Computed values

monoclinic ordered In0.5Ga0.5Se0.5S0.5 (P21), 2 + 2 superlattice
functional: GGA-PBEsol
remark: doubtful: the k-points may have missed a band edge, or a crossing of bands
mean electron mass: 0.26 m_e

4H-zinc selenide (P63mc)
functional: DFT-LDA
hole mass (harmonic mean over directions): 0.237 m_e
observed: ZnSe (zincblende, F-43m): hole mass 0.6 m_e